Calculated properties

- BiCs₄SbCl₁₂ (space group I4₁/amd): r2SCAN+rVV10 rms displacement at 298 K (Cl, c) 0.168 Å, rms displacement at 298 K (Cl, perpendicular to c) 0.176 Å
- CsSc5S8 (space group C2/m), at 600 K: r2SCAN lattice thermal conductivity 1.5 W/(m K), isotopically pure lattice thermal conductivity 1.5 W/(m K), lattice thermal conductivity in 100 nm grains 1.3 W/(m K), lattice thermal diffusivity 0.85 mm²/s, isochoric heat capacity 1.74 MJ/(m³ K), heat capacity weighted anharmonic linewidth percent of frequency 4.3
- gadolinium fluoride sulfate (Gd(SO₄)F) (space group Pnma): r2SCAN vibrational free energy (50 K) 83 meV/atom, vibrational free energy (100 K) 81 meV/atom, vibrational free energy (200 K) 70 meV/atom, vibrational free energy (298 K) 53 meV/atom, vibrational free energy (600 K) -34 meV/atom, vibrational free energy (1000 K) -201 meV/atom
- Y₄Te₃S₄ (space group C2/m), electrons: r2SCAN+SOC highest power factor over relaxation time (300 K) 40 ×10¹⁰ W/(m K² s), highest power factor over relaxation time (600 K) 67 ×10¹⁰ W/(m K² s), highest power factor over relaxation time (900 K) 80 ×10¹⁰ W/(m K² s)